crystal & system & theory & remark & result \\
\hline
a Ge vacancy near the interface of SiO2 on Si0.75Ge0.25(001) strained to Si & 2.1 Å into the Si0.75Ge0.25 from interface 1, at a site bonded to 1 Ge + 3 Si & r2SCAN & one site in one model; a metastable level in HSE06; the defect moves or rebonds away from this site; includes a wider rearrangement of the stack; a lower state of another sort isn't counted; the same calculation in HSE06 missed its lab check & 0/-1 CTL relative to the Si0.75Ge0.25 VBM 0.47 eV \\
interstitial H near the interface of HfO2/SiO2 on Si0.75Ge0.25(001) strained to Si & 6.6 Å into the Si0.75Ge0.25 from interface 4, the lower (001) face of Si0.75Ge0.25 against SiO2, bonded to 2 Si at charge +1, bonded to 1 Si at charge -1 & HSE06 & one site in one model; a metastable level; this method missed its lab check & 0/-1 CTL relative to the Si0.75Ge0.25 VBM 0.37 eV; trap level (0/-1) below E_C of Si0.75Ge0.25 0.55 eV; (0/-1) charge transition level above the a-HfO2 VBM 3.85 eV; E_c − E(0/-1), amorphous HfO2 1.71 eV; (0/-1) charge transition level above the a-SiO2 VBM 4.41 eV; E_c − E(0/-1), amorphous SiO2 3.06 eV \\